DFT results

According to HSE06+D3, BaGaO₃PSrZn (P4/nmm) has a total magnetic moment per atom of 0.00 Bohr magnetons per atom. According to r²SCAN+rVV10, BaGe₃ (I4/mmm) has a total magnetic moment per atom of 0.00 Bohr magnetons per atom. At the DFT (r2SCAN) level, ordered Ti₃Ge₀.₅Si₀.₅ (P4̄) shows a total magnetic moment per atom of 0.01 Bohr magnetons per atom. At the DFT (r2SCAN) level, Rh2MnSi (Fm-3m) shows a total magnetic moment per atom of 1.25 Bohr magnetons per atom. At the DFT (r2SCAN) level, CoFe₂NiP₈ (P1) (remark: the magnetic order is undecided) shows a total magnetic moment per atom of 0.08 Bohr magnetons per atom. At the DFT (r2SCAN) level, PdSe₂Th (P2₁/c) shows a total magnetic moment per atom of 0.00 Bohr magnetons per atom. At the DFT (r2SCAN) level, C₃OSe₄Y₈ (R3̄m) shows a total magnetic moment per atom of 0.00 Bohr magnetons per atom. According to DFT (r2SCAN), Si₄Ti₃Zr₂ (Pnma) has a total magnetic moment per atom of 0.00 Bohr magnetons per atom.